DFT results

Calculations on SrCuMnGe2 (I-4m2) with HSEsol yield a lowest optical phonon at the zone centre (negative if imaginary) of 81.97 cm⁻¹.